## monoclinic ZnVSi2O6 (C2/c, no. 15)
r2SCAN with spin–orbit coupling results
orbital magnetic moment of vanadium with spins along [1 0 0.65]: -0.026 Bohr magnetons

## monoclinic CsCrP2OS6 (C2, no. 5)
r2SCAN with spin–orbit coupling results
Cr orbital moment for magnetization along the b axis: -0.018 Bohr magnetons
orbital magnetic moment of chromium with spins along [1 0 0.84]: -0.026 Bohr magnetons